Simulation summary

Compound & System & Theory & Length of the new Zr-F bond in the product [Å] \\
\hline
bare monoclinic ZrO2(-111) & etch step *ZrF + HF(g) → *ZrF-F + H (on 1 O), where F is shared with Zr (HF splitting its H-F bond; once the site has reacted with 1 HF), 1.33 nm² cell & r2SCAN+rVV10 & 2.26 \\